Calculated properties

Hf0.5Zr0.5O2:Sc (6.25 cat%) in the monoclinic P21/c phase with compensating V_O on 1.56% of sites, clamped to the polar phase's (111) plane at +3% biaxial strain, in its own lowest orientation, one quasi-random Hf15Zr15Sc2O63 cell
functional: r²SCAN+rVV10
remark: not checked against measurements
relative energy with respect to the ferroelectric Pca2_1 film: -44.1 meV per formula unit

Hf0.5Zr0.5O2 (polar orthorhombic Pca2₁) doped with Al on 6.25% of the cation sublattice and charge-balanced by vacancies on 1.56% of O sites, clamped to the polar phase's (111) plane at -1% biaxial strain, in its own lowest orientation, one quasi-random Hf15Zr15Al2O63 cell
functional: DFT (PBEsol)
remark: not checked against measurements
relative energy with respect to the ferroelectric Pca2_1 film: 0.0 meV per formula unit

monoclinic (P21/c) ZrO2 with Sr on 3.12% of the cation sites and compensating vacancies on 1.56% of the O sites, clamped to the polar phase's (111) plane at +1% biaxial strain, in its own lowest orientation, one quasi-random Zr31SrO63 cell
functional: HSE06 on r²SCAN+rVV10 geometries
remark: not checked against measurements
relative energy with respect to the ferroelectric Pca2_1 film: 27.1 meV per formula unit

germanium-doped Hf0.5Zr0.5O2, antipolar orthorhombic phase (Pbca), dopant concentration 6.25% of cation sites, clamped to the polar phase's (111) plane at +1% biaxial strain, in its own lowest orientation, one quasi-random Hf15Zr15Ge2O64 cell
functional: DFT-LDA
remark: not checked against measurements
relative energy with respect to the ferroelectric Pca2_1 film: 17.1 meV per formula unit

tetragonal (P42/nmc) HfO2 doped with 6.25 at.% Ti (cation basis), clamped to the polar phase's (001) plane at -2% biaxial strain, in its own lowest orientation, one quasi-random Hf30Ti2O64 cell
functional: r²SCAN+rVV10
remark: this method missed its lab check; the tetragonal cell is distorted, and is tetragonal only on average
relative energy with respect to the ferroelectric Pca2_1 film: 45.2 meV per formula unit

Pbcn-phase HfO2 with Al substituting 6.25% of the cations, compensated by O vacancies at 1.56% of O sites, clamped to the polar phase's (001) plane at -3% biaxial strain, in its own lowest orientation, one quasi-random Hf30Al2O63 cell
functional: r²SCAN+rVV10
remark: not checked against measurements
relative energy with respect to the ferroelectric Pca2_1 film: -14.1 meV per formula unit

o-HfO2 (Pca2₁, polar), clamped to the polar phase's (111) plane at +1% biaxial strain, in its own lowest orientation
functional: HSE06 on r²SCAN+rVV10 geometries
remark: not checked against measurements
relative energy with respect to the ferroelectric Pca2_1 film: 0.0 meV per formula unit

polar orthorhombic (Pca21) Hf0.5Zr0.5O2 with Ce on 6.25% of the cation sites, clamped to the polar phase's (001) plane at +1% biaxial strain, in its own lowest orientation, one quasi-random Hf15Zr15Ce2O64 cell
functional: DFT (PBEsol)
remark: not checked against measurements
relative energy with respect to the ferroelectric Pca2_1 film: -4.2 meV per formula unit

antipolar orthorhombic (Pbca) ZrO2 doped with 6.25 cat.% Al, charge-compensated by oxygen vacancies on 1.56% of the O sites, clamped to the polar phase's (001) plane at -2% biaxial strain, in its own lowest orientation, one quasi-random Zr30Al2O63 cell
functional: r²SCAN+rVV10
remark: not checked against measurements
relative energy with respect to the ferroelectric Pca2_1 film: -16.8 meV per formula unit

Hf0.5Zr0.5O2:Y (6.25 cat%) in the monoclinic P21/c phase with compensating V_O on 1.56% of sites, clamped to the polar phase's (111) plane at 0% biaxial strain, in its own lowest orientation, one quasi-random Hf15Zr15Y2O63 cell
functional: HSE06 on r²SCAN+rVV10 geometries
remark: not checked against measurements; the monoclinic phase is strongly distorted
relative energy with respect to the ferroelectric Pca2_1 film: 16.1 meV per formula unit

tetragonal (P42/nmc) Hf0.5Zr0.5O2 with Ti on 6.25% of the cation sites, clamped to the polar phase's (001) plane at 0% biaxial strain, in its own lowest orientation, one quasi-random Hf15Zr15Ti2O64 cell
functional: HSE06 on r²SCAN+rVV10 geometries
remark: the same calculation in r2SCAN+rVV10 missed its lab check
relative energy with respect to the ferroelectric Pca2_1 film: 36.1 meV per formula unit

polar orthorhombic (Pca21) HfO2 with Mg on 3.12% of the cation sites and compensating vacancies on 1.56% of the O sites, clamped to the polar phase's (111) plane at 0% biaxial strain, in its own lowest orientation, one quasi-random Hf31MgO63 cell
functional: DFT-LDA
remark: not checked against measurements
relative energy with respect to the ferroelectric Pca2_1 film: 0.0 meV per formula unit

Ti-substituted Pca2₁ ZrO2, 6.25% of cation sites, clamped to the polar phase's (111) plane at -2% biaxial strain, in its own lowest orientation, one quasi-random Zr30Ti2O64 cell
functional: DFT (r2SCAN)
remark: not checked against measurements
relative energy with respect to the ferroelectric Pca2_1 film: -0.4 meV per formula unit

Ce-substituted Pca2₁ HfO2, 6.25% of cation sites, clamped to the polar phase's (001) plane at +2% biaxial strain, in its own lowest orientation, one quasi-random Hf30Ce2O64 cell
functional: DFT (r2SCAN)
remark: not checked against measurements
relative energy with respect to the ferroelectric Pca2_1 film: -13.2 meV per formula unit

Pbcn-phase HfO2 with Ba substituting 3.12% of the cations, compensated by O vacancies at 1.56% of O sites, clamped to the polar phase's (001) plane at -2% biaxial strain, in its own lowest orientation, one quasi-random Hf31BaO63 cell
functional: HSE06 on r²SCAN+rVV10 geometries
remark: not checked against measurements
relative energy with respect to the ferroelectric Pca2_1 film: -32.2 meV per formula unit

Hf0.5Zr0.5O2:Ca (3.12 cat%) in the monoclinic P21/c phase with compensating V_O on 1.56% of sites, clamped to the polar phase's (111) plane at +2% biaxial strain, in its own lowest orientation, one quasi-random Zr16Hf15CaO63 cell
functional: r²SCAN+rVV10
remark: not checked against measurements
relative energy with respect to the ferroelectric Pca2_1 film: -7.1 meV per formula unit

ZrO2:Ba (3.12 cat%) in the monoclinic P21/c phase with compensating V_O on 1.56% of sites, clamped to the polar phase's (111) plane at +2% biaxial strain, in its own lowest orientation, one quasi-random Zr31BaO63 cell
functional: DFT (PBEsol)
remark: not checked against measurements
relative energy with respect to the ferroelectric Pca2_1 film: -15.0 meV per formula unit

tetragonal (P42/nmc) phase of Hf0.5Zr0.5O2 doped with Mg on 3.12% of cation sites, with 1.56% of the O sites vacant for charge compensation, clamped to the polar phase's (001) plane at -3% biaxial strain, in its own lowest orientation, one quasi-random Zr16Hf15MgO63 cell
functional: DFT-LDA
remark: the same calculation in r2SCAN+rVV10 missed its lab check
relative energy with respect to the ferroelectric Pca2_1 film: -12.5 meV per formula unit

antipolar orthorhombic (Pbca) ZrO2 doped with 6.25 cat.% Sc, charge-compensated by oxygen vacancies on 1.56% of the O sites, clamped to the polar phase's (111) plane at 0% biaxial strain, in its own lowest orientation, one quasi-random Zr30Sc2O63 cell
functional: r²SCAN+rVV10
remark: not checked against measurements
relative energy with respect to the ferroelectric Pca2_1 film: -10.1 meV per formula unit

cerium-doped ZrO2, antipolar orthorhombic phase (Pbca), dopant concentration 6.25% of cation sites, clamped to the polar phase's (001) plane at -1% biaxial strain, in its own lowest orientation, one quasi-random Zr30Ce2O64 cell
functional: DFT-LDA
remark: not checked against measurements
relative energy with respect to the ferroelectric Pca2_1 film: -13.2 meV per formula unit

monoclinic (P21/c) Hf0.5Zr0.5O2 with Si on 6.25% of the cation sites, clamped to the polar phase's (001) plane at -3% biaxial strain, in its own lowest orientation, one quasi-random Hf15Zr15Si2O64 cell
functional: DFT (PBEsol)
remark: not checked against measurements; the monoclinic phase is strongly distorted
relative energy with respect to the ferroelectric Pca2_1 film: -39.3 meV per formula unit

HfO2:Sr (3.12 cat%) in the monoclinic P21/c phase with compensating V_O on 1.56% of sites, clamped to the polar phase's (001) plane at -2% biaxial strain, in its own lowest orientation, one quasi-random Hf31SrO63 cell
functional: DFT-LDA
remark: not checked against measurements
relative energy with respect to the ferroelectric Pca2_1 film: -24.1 meV per formula unit

ZrO2:Gd (6.25 cat%) in the monoclinic P21/c phase with compensating V_O on 1.56% of sites, clamped to the polar phase's (001) plane at +1% biaxial strain, in its own lowest orientation, one quasi-random Zr30Gd2O63 cell
functional: DFT-LDA
remark: not checked against measurements
relative energy with respect to the ferroelectric Pca2_1 film: -28.4 meV per formula unit

antipolar o-Hf0.5Zr0.5O2 (Pbca), clamped to the polar phase's (001) plane at -2% biaxial strain, in its own lowest orientation, one quasi-random Hf16Zr16O64 cell
functional: DFT (PBEsol)
remark: not checked against measurements
relative energy with respect to the ferroelectric Pca2_1 film: -42.7 meV per formula unit

antipolar o-ZrO2 (Pbca), clamped to the polar phase's (001) plane at -2% biaxial strain, in its own lowest orientation
functional: DFT-LDA
remark: not checked against measurements
relative energy with respect to the ferroelectric Pca2_1 film: -43.2 meV per formula unit

tetragonal (P42/nmc) phase of HfO2 doped with Ca on 3.12% of cation sites, with 1.56% of the O sites vacant for charge compensation, clamped to the polar phase's (001) plane at -2% biaxial strain, in its own lowest orientation, one quasi-random Hf31CaO63 cell
functional: DFT-LDA
remark: the same calculation in r2SCAN+rVV10 missed its lab check
relative energy with respect to the ferroelectric Pca2_1 film: 39.4 meV per formula unit

HfO2, polar orthorhombic Pca21 structure, O sublattice 1.56% vacant with no charge compensation, clamped to the polar phase's (001) plane at -2% biaxial strain, in its own lowest orientation, Hf32O63 cell
functional: DFT (r2SCAN)
remark: not checked against measurements
relative energy with respect to the ferroelectric Pca2_1 film: -21.9 meV per formula unit

ZrO2 (polar orthorhombic Pca2₁) doped with Ca on 3.12% of the cation sublattice and charge-balanced by vacancies on 1.56% of O sites, clamped to the polar phase's (001) plane at +3% biaxial strain, in its own lowest orientation, one quasi-random Zr31CaO63 cell
functional: DFT (PBEsol)
remark: not checked against measurements
relative energy with respect to the ferroelectric Pca2_1 film: -22.7 meV per formula unit

Hf0.5Zr0.5O2:Gd (6.25 cat%) in the monoclinic P21/c phase with compensating V_O on 1.56% of sites, clamped to the polar phase's (111) plane at +3% biaxial strain, in its own lowest orientation, one quasi-random Hf15Zr15Gd2O63 cell
functional: DFT-LDA
remark: not checked against measurements
relative energy with respect to the ferroelectric Pca2_1 film: -36.5 meV per formula unit

antipolar orthorhombic (Pbca) Hf0.5Zr0.5O2 doped with 6.25 cat.% La, charge-compensated by oxygen vacancies on 1.56% of the O sites, clamped to the polar phase's (111) plane at +3% biaxial strain, in its own lowest orientation, one quasi-random Hf15Zr15La2O63 cell
functional: DFT (r2SCAN)
remark: not checked against measurements
relative energy with respect to the ferroelectric Pca2_1 film: -2.5 meV per formula unit

tetragonal (P42/nmc) phase of ZrO2 doped with Y on 6.25% of cation sites, with 1.56% of the O sites vacant for charge compensation, clamped to the polar phase's (111) plane at -2% biaxial strain, in its own lowest orientation, one quasi-random Zr30Y2O63 cell
functional: DFT (PBEsol)
remark: the same calculation in r2SCAN+rVV10 missed its lab check
relative energy with respect to the ferroelectric Pca2_1 film: -17.8 meV per formula unit

non-polar orthorhombic (Pbcn) HfO2 with Si on 6.25% of the cation sites, clamped to the polar phase's (001) plane at -2% biaxial strain, in its own lowest orientation, one quasi-random Hf30Si2O64 cell
functional: DFT (r2SCAN)
remark: not checked against measurements
relative energy with respect to the ferroelectric Pca2_1 film: -34.8 meV per formula unit